IrCo [P-3m1] / PBEsol+DMFT / maximum PM-phase persistent d-shell moment 0.790 μ_B / largest instantaneous d-electron local moment 1.639 μ_B / effective mass enhancement 1.998
triclinic Cs2 Mn1 Sn1 Te4 [No. 2], substitutional copper on the manganese site, 1 in 4 / PBEsol+DMFT / maximum PM-phase persistent d-shell moment 4.801 μ_B / largest instantaneous d-electron local moment 4.822 μ_B
Sr2CoGe2O7 [P-421m] / PBEsol+DMFT / maximum PM-phase persistent d-shell moment 2.859 μ_B / largest instantaneous d-electron local moment 2.884 μ_B
NiPt7Sn8 [P-3m1] / PBEsol+DMFT / maximum PM-phase persistent d-shell moment 0.058 μ_B / largest instantaneous d-electron local moment 0.971 μ_B / effective mass enhancement 1.044
tetragonal Al3 Sc4 Ti1 [No. 123], neutral missing titanium atom, 32-atom cell / PBEsol+DMFT / maximum PM-phase persistent d-shell moment 1.888 μ_B / largest instantaneous d-electron local moment 2.280 μ_B
Ta2Mn3Ge [R-3m] / PBEsol+DMFT / maximum PM-phase persistent d-shell moment 1.172 μ_B / largest instantaneous d-electron local moment 2.285 μ_B
tetragonal Co1 Cu1 Pt1 [No. 107], (100) facet, 4.0 Å film / PBEsol+DMFT / maximum PM-phase persistent d-shell moment 1.736 μ_B / largest instantaneous d-electron local moment 1.925 μ_B / effective mass enhancement 4.914
rhombohedral Ca1 Cu3 Ge1 O12 Si3 [No. 148] / PBEsol+DMFT / maximum PM-phase persistent d-shell moment 0.865 μ_B / largest instantaneous d-electron local moment 0.940 μ_B